With r²SCAN, we obtain for Ag3Zn2F7 (I4/mmm) a bulk over shear modulus of 5.02, a longitudinal sound speed of 4.21 km/s, a transverse sound speed of 1.67 km/s, a mean sound speed of 1.89 km/s, a Debye temperature of 239 K and a minimum lattice thermal conductivity of 0.75 W/(m K).

Calculations on Nb4SnTa (C2/m, no. 12) with r²SCAN yield a volume of 18.6 Å³/atom.